First-principles data

Fe3Ge (Fm-3m), Sb substituting for Ge, 1 in 8; PBEsol+DMFT; largest persistent d-electron local moment in the paramagnet 2.426 μ_B; max. instantaneous d moment 2.658 μ_B
CrS<sub>3</sub>Sb (#62), (0 0 1)-oriented surface, thickness t = 18.8 Å; PBEsol+DMFT; largest persistent d-electron local moment in the paramagnet 3.132 μ_B; max. instantaneous d moment 3.340 μ_B
ordered CrHf<sub>0.5</sub>Zr<sub>0.5</sub>N<sub>2</sub> (#160); PBEsol+DMFT; largest persistent d-electron local moment in the paramagnet 2.460 μ_B; max. instantaneous d moment 2.791 μ_B
Co<sub>5</sub>Fe (#189); PBEsol+DMFT; largest persistent d-electron local moment in the paramagnet 1.435 μ_B; max. instantaneous d moment 2.237 μ_B; quasi-particle mass in units of the bare band mass 2.148
CoIr<sub>2</sub>W (#38), Va<sub>W</sub><sup>0</sup> defect (site 2 of 2), 32-atom supercell; PBEsol+DMFT; largest persistent d-electron local moment in the paramagnet 0.342 μ_B; max. instantaneous d moment 1.525 μ_B
CsCl-type RuV, Mn<sub>V</sub> defect, with 12.5% manganese; PBEsol+DMFT; largest persistent d-electron local moment in the paramagnet 3.728 μ_B; max. instantaneous d moment 3.868 μ_B
cotunnite-type F<sub>2</sub>Mn, (0 1 0)-oriented surface, thickness t = 10.5 Å; PBEsol+DMFT (remark: not the ground state); largest persistent d-electron local moment in the paramagnet 4.924 μ_B; max. instantaneous d moment 4.932 μ_B
Br<sub>4</sub>Cl<sub>2</sub>MnTl<sub>2</sub> (#139), Cl<sub>Mn</sub><sup>0</sup> defect, 36-atom supercell; PBEsol+DMFT; largest persistent d-electron local moment in the paramagnet 3.400 μ_B; max. instantaneous d moment 3.602 μ_B
Fe3Ir3Co8 (Cmmm); PBEsol+DMFT; largest persistent d-electron local moment in the paramagnet 2.123 μ_B; max. instantaneous d moment 2.558 μ_B
MnPt4Pd3 (C2/m); PBEsol+DMFT; largest persistent d-electron local moment in the paramagnet 3.959 μ_B; max. instantaneous d moment 4.067 μ_B
hcp Ag (#194), Ni<sub>Ag</sub> defect, 1-in-36 replacement; PBEsol+DMFT; largest persistent d-electron local moment in the paramagnet 0.514 μ_B; max. instantaneous d moment 0.984 μ_B
Nb<sub>2</sub>PtV (#131); PBEsol+DMFT; largest persistent d-electron local moment in the paramagnet 0.668 μ_B; max. instantaneous d moment 2.016 μ_B
Hf<sub>2</sub>NiPtSi<sub>2</sub> (#160); PBEsol+DMFT; largest persistent d-electron local moment in the paramagnet 0.013 μ_B; max. instantaneous d moment 1.020 μ_B
AlFeSi (#107), Ni<sub>Al</sub> defect, 1-in-9 replacement; PBEsol+DMFT; largest persistent d-electron local moment in the paramagnet 0.676 μ_B; max. instantaneous d moment 1.693 μ_B
GeIn<sub>2</sub>MnO<sub>6</sub> (#146), Va<sub>In</sub><sup>0</sup> defect (site 2 of 2), 40-atom supercell; PBEsol+DMFT; largest persistent d-electron local moment in the paramagnet 4.838 μ_B; max. instantaneous d moment 4.854 μ_B
AlB2-type B<sub>2</sub>Cr (#191), Sn<sub>Cr</sub> defect, with 12.5% tin; PBEsol+DMFT; largest persistent d-electron local moment in the paramagnet 1.551 μ_B; max. instantaneous d moment 2.404 μ_B
Ni<sub>2</sub>ScZn (#123); PBEsol+DMFT; largest persistent d-electron local moment in the paramagnet 0.054 μ_B; max. instantaneous d moment 0.965 μ_B; quasi-particle mass in units of the bare band mass 1.196
ScNb2O6 (P21/c), (010) surface, 4.8 Å film; PBEsol+DMFT; largest persistent d-electron local moment in the paramagnet 0.256 μ_B; max. instantaneous d moment 1.441 μ_B; quasi-particle mass in units of the bare band mass 1.207
Cd<sub>6</sub>MgMnS<sub>4</sub>Se<sub>4</sub> (#10); PBEsol+DMFT; largest persistent d-electron local moment in the paramagnet 4.483 μ_B; max. instantaneous d moment 4.528 μ_B
Fe6Pt3PdNi2 (P4/mmm); PBEsol+DMFT; largest persistent d-electron local moment in the paramagnet 2.573 μ_B; max. instantaneous d moment 2.792 μ_B
Cl3H4KMnO2 (P-1, triclinic), neutral He_i defect, calculated in a cell of 44 atoms; PBEsol+DMFT; largest persistent d-electron local moment in the paramagnet 4.870 μ_B; max. instantaneous d moment 4.883 μ_B
ScMnSi (Pnma); PBEsol+DMFT; largest persistent d-electron local moment in the paramagnet 2.787 μ_B; max. instantaneous d moment 3.155 μ_B
In<sub>4</sub>MgMnS<sub>3</sub>Se<sub>5</sub> (#1); PBEsol+DMFT; largest persistent d-electron local moment in the paramagnet 4.465 μ_B; max. instantaneous d moment 4.511 μ_B
AsCr<sub>2</sub>Mo<sub>4</sub>S<sub>4</sub>Se<sub>7</sub> (#6), short dopant–dopant distance; PBEsol+DMFT; largest persistent d-electron local moment in the paramagnet 1.090 μ_B; max. instantaneous d moment 2.278 μ_B